DFT results

In₂Pd₄La (#139) by PET-OMat-S (machine-learned potential) → Voigt–Reuss–Hill shear modulus 29.92 GPa, Young's modulus (Voigt–Reuss–Hill average) 81.67 GPa, elastic constant C11 159.8 GPa, elastic constant C12 90.93 GPa, elastic constant C13 66.01 GPa, elastic constant C33 145.9 GPa
Hf6CrPb2 (P-62m) by PET-OMat-S (machine-learned potential) → Voigt–Reuss–Hill shear modulus 42.70 GPa, Young's modulus (Voigt–Reuss–Hill average) 111.8 GPa, elastic constant C11 140.3 GPa, elastic constant C12 70.29 GPa, elastic constant C13 82.47 GPa, elastic constant C33 128.1 GPa
Au₂TlRbI₄ (#23) by PET-MAD-S 1.6 (machine-learned potential) → Voigt–Reuss–Hill shear modulus 4.02 GPa, Young's modulus (Voigt–Reuss–Hill average) 10.77 GPa, Poisson's ratio (Voigt–Reuss–Hill average) 0.338, isotropic aggregate V_P 1.630 km/s, S-wave velocity of the polycrystalline material 0.807 km/s, Θ_D (elastic) 78.83 K
Al₅As₃PSb (#8) by MACE-MPA-0 (machine-learned potential) → Voigt–Reuss–Hill shear modulus 35.06 GPa, Young's modulus (Voigt–Reuss–Hill average) 91.46 GPa, maximum phonon frequency at Γ (simulation cell) 398.9 cm⁻¹, Al₅As₄Sb–Al₅P₄Sb mixing energy (Imm2 endmembers as reference) 1.878 meV atom⁻¹, Poisson's ratio (Voigt–Reuss–Hill average) 0.304, H_V (empirical estimate) 5.295 GPa
BaPt2Al2 (P4/nmm) by MACE-MPA-0 (machine-learned potential) → Voigt–Reuss–Hill shear modulus 24.53 GPa, Young's modulus (Voigt–Reuss–Hill average) 66.51 GPa, elastic constant C11 121.3 GPa, elastic constant C12 38.75 GPa, elastic constant C13 67.22 GPa, elastic constant C33 103.2 GPa
PtK₂IBr₃ (#38) by PBEsol → Voigt–Reuss–Hill shear modulus 6.35 GPa, Young's modulus (Voigt–Reuss–Hill average) 16.11 GPa, maximum phonon frequency at Γ (simulation cell) 234.1 cm⁻¹, K₂PtBr₄–K₂PtI₄ mixing energy (P4/mmm endmembers as reference) 1.360 meV atom⁻¹, Poisson's ratio (Voigt–Reuss–Hill average) 0.268, isotropic aggregate V_P 2.145 km/s
Fe₂TiZr (#123) by PET-OMat-S (machine-learned potential) → Voigt–Reuss–Hill shear modulus 72.96 GPa, Young's modulus (Voigt–Reuss–Hill average) 190.1 GPa, elastic constant C11 297.5 GPa, elastic constant C12 80.74 GPa, elastic constant C13 96.88 GPa, elastic constant C33 301.8 GPa
ZrHfK₂O₆ (#8) by HSE06 → Voigt–Reuss–Hill shear modulus 47.13 GPa, Young's modulus (Voigt–Reuss–Hill average) 123.7 GPa, KHfO₃–KZrO₃ mixing energy (C2/m endmembers as reference) 0.012 meV atom⁻¹, Poisson's ratio (Voigt–Reuss–Hill average) 0.312, isotropic aggregate V_P 5.801 km/s, S-wave velocity of the polycrystalline material 3.030 km/s
Hf₄TeSe₃H₄I₄ (#160) by MACE-MPA-0+D3(BJ) (machine-learned potential) → Voigt–Reuss–Hill shear modulus 23.97 GPa, Young's modulus (Voigt–Reuss–Hill average) 59.92 GPa, elastic constant C11 139.3 GPa, elastic constant C12 42.53 GPa, elastic constant C13 4.17 GPa, elastic constant C33 46.07 GPa
GaAl₃PSb₃ (#6) by PET-OMat-S (machine-learned potential) → Voigt–Reuss–Hill shear modulus 29.36 GPa, Young's modulus (Voigt–Reuss–Hill average) 74.15 GPa, maximum phonon frequency at Γ (simulation cell) 407.5 cm⁻¹, Ga₄PSb₃–Al₄PSb₃ mixing energy (R3m endmembers as reference) 13.03 meV atom⁻¹, Poisson's ratio (Voigt–Reuss–Hill average) 0.263, H_V (empirical estimate) 4.433 GPa
Bi₄Pt₂Ni₂Ti₃ (#5) by SevenNet-0+D3(BJ) (machine-learned potential) → Voigt–Reuss–Hill shear modulus 21.14 GPa, Young's modulus (Voigt–Reuss–Hill average) 59.30 GPa, maximum phonon frequency at Γ (simulation cell) 245.9 cm⁻¹, Ti₃Pt₄Bi₄–Ti₃Ni₄Bi₄ mixing energy (I4̄2m endmembers as reference) -3.458 meV atom⁻¹, Poisson's ratio (Voigt–Reuss–Hill average) 0.403, isotropic aggregate V_P 3.468 km/s
Mg4Zn3O7 (I4/mmm) by SevenNet-0+D3(BJ) (machine-learned potential) → Voigt–Reuss–Hill shear modulus 81.09 GPa, Young's modulus (Voigt–Reuss–Hill average) 208.4 GPa, elastic constant C11 280.1 GPa, elastic constant C12 91.33 GPa, elastic constant C13 115.5 GPa, elastic constant C33 247.9 GPa